Calculated properties

IrO on the (111) surface of iridium
functional: rev-vdW-DF2
net Bader charge on the adsorbate: -0.05 e
work function change on adsorption (one adsorbate per 1.03 nm²): 0.37 eV
highest harmonic wavenumber of the adsorbate: 922 cm-1

amorphous SiO2 with 4.1 Si-CH3 per nm², surface O atom (bonded to 2 Si; 2.9 Å below the adsorbate-free surface's top heavy atom) beside reacted acetylacetone (enol) (turned into C6H11O2 (with CH3 from the slab, on Si)), coverage 0.69 per nm²
functional: r2SCAN ΔSCF on r2SCAN+rVV10 geometries
remark: its lab check passed, but had no case like this; one small patch, and a learned potential made the glass; other products may be lower
core-level O 1s binding energy (from the vacuum level of the adsorbate-free surface, calibrated to one measured line): 537.36 eV
core-level O 1s binding-energy shift (relative to the substrate's own line): 0.02 eV
initial-state part of the O 1s shift (relative to the substrate's own line): -0.12 eV
final-state (screening) part of the O 1s shift (relative to the substrate's own line): 0.14 eV

monoclinic HfO2 (P21/c), vacancy of Hf, charge -1, spin 1/2, about C1 symmetry, nucleus: Hf with 7 O at 2.04 to 2.36 Å, 3.3 Å from the atom with the most spin
functional: HSE06 hybrid DFT
remark: the state is in doubt
net spin on the atom (in its Voronoi cell): -0.001 electrons
net d spin on the atom (in its PAW sphere): -0.001 electrons

bare Ru(0001), 1,2,4-triazole adsorbed, 1.01 nm² cell
functional: r2SCAN+rVV10
shortest distance from the molecule's N to the surface's Ru: 2.12 Å
shortest distance from the molecule's C to the surface's Ru: 2.28 Å
elongation of the molecule's most stretched N-N bond on adsorption: 8 %
net Bader charge of the adsorbed molecule: -0.53 e